DFT results

With r2SCAN, we obtain for a neutral Nb vacancy in KSrNb2O6F (Immm) (44-atom cell) a M_tot per cell of 1 μB and a highest spin moment of any atom of 0.287 μB.

With PBEsol, we obtain for a Cd(i)^{×} center in ordered CdS0.75Se0.25 (No. 6) (32 atoms/cell) (remark: doubtful) a theoretical maximum gap around the Fermi energy of 0.506 eV.